Computed values

Formula & Symmetry & Case & Method & Remark & Result \\
\hline
tetragonal MoVIr$_{2}$ & #123 & on the lattice of NbVIr2 & r²SCAN & - & mean distance to the nearest neighbour 2.698 Å; mean distance from the Mo site to its 12 nearest neighbours 2.785 Å \\
tetragonal NbNi$_{4}$Al$_{5}$ & #123 & - & GGA-PBEsol & - & lowest optical phonon at the zone centre (negative if imaginary) 91.44 cm⁻¹; resistivity from phonons at 300 K (in the basal plane) 11.37 μΩ cm; resistivity from phonons at 300 K (along c) 17.14 μΩ cm; electron-phonon coupling constant λ 0.267; electrons' mean free path at 300 K 11.02 nm \\
rhombohedral ordered Ga$_{0.25}$Al$_{0.75}$As$_{0.25}$Sb$_{0.75}$ & #160 & - & HSE & - & calculated band gap 0.86 eV \\
cubic MgHfF$_{6}$ & #225 & - & r²SCAN & - & formation energy -4.00 eV per atom \\
monoclinic HgMoO$_{4}$ & #15 & - & DFT-LDA & doubtful: it includes the strain energy of another functional's geometry & formation energy -1.75 eV per atom \\
Na2Mg2SbAs & P4/nmm & 2 + 2 superlattice & GGA-PBEsol & - & shear modulus (Hill average) 18.10 GPa; Young's modulus (Hill average) 45.62 GPa; elastic constant C11 70.16 GPa; elastic constant C12 6.35 GPa; elastic constant C13 18.43 GPa; elastic constant C33 58.54 GPa \\
tetragonal CoNi$_{8}$ & #139 & - & HISS & - & calculated band gap 0.00 eV \\
Ba3CaAg4Sn4 & C2 & - & MACE-MPA-0 (machine-learned potential) & - & transverse speed of sound in a polycrystal 1.756 km/s; elastic Debye temperature 188.1 K \\
SnGe9 & Imm2 & - & PET-OMAD-S (machine-learned potential) & - & bulk modulus 59 GPa \\
rhombohedral Ca$_{3}$Sc$_{4}$O$_{9}$ & #146 & - & MACE-MPA-0 (machine-learned potential) & - & volume 13.3 Å³ per atom \\
orthorhombic ordered CdS$_{0.2}$Te$_{0.8}$ & #44 & - & SCAN+rVV10 & - & volume 32.3 Å³ per atom \\
NaICl & P1 & - & GGA-PBEsol & - & bulk modulus 13 GPa \\